Simulation summary

crystal & symmetry & method & result & experiment \\
\hline
In$_4$Ga$_3$Sb$_7$ & R3m & PET-OMat-S (machine-learned potential) & K$_0$ 38 GPa & - \\
HoFeCo$_3$B & P6/mmm & GGA-PBE & lattice parameter a 5.031 angstrom; cell parameter along the c axis 6.783 angstrom & - \\
Pt$_4$GeSi$_3$ & Pm & GGA-PBEsol & mean atomic volume 15 Å3/atom & - \\
lanthanum copper oxyselenide & P4/nmm & r2SCAN+D3(BJ) & calculated lowest direct band-gap energy E$_{dir}$ 1.853 eV & band gap 2.8 eV (ZrCuSiAs type) \\